Sc₂InGaO₆ [P3̄m1, #164], -1% [0001] uniaxial strain by r2SCAN => elastic strain energy 1.023 meV/atom, uniaxial tensile stress (negative in compression) -2.399 GPa
TaHfMoP₃ [R3, #146] by PBEsol (remark: without LO-TO splitting) => highest optical phonon frequency at Γ 392 cm⁻¹
Hf₂IrNi₃ [R3̄m, #166] by PET-OMat-S (machine-learned potential) => formation energy -0.62 eV per atom
delta-NbNi₃, -0.8% biaxial strain parallel to (010) by PET-OMat-S (machine-learned potential) => elastic strain energy 2.016 meV/atom, average in-plane stress (σ_xx + σ_yy)/2 (tensile > 0) -3.218 GPa
NaLi₂BiI₆ [R3, #146], -1.5% biaxial strain parallel to (0001) by PBEsol => elastic strain energy 1.484 meV/atom, average in-plane stress (σ_xx + σ_yy)/2 (tensile > 0) -0.471 GPa
Mo₃PtGeSi₃ [P4mm, #99] by PBEsol => formation energy -0.22 eV per atom
Eu₃Bi₂ [P3̄m1, #164] by PBEsol => average volume per atom 35.6 Å³/atom
Zr2CSi [Pmn21] by LDA => density of electronic states g(E) within roughly 0.2 eV on either side of the Fermi level 0.330 states/eV per atom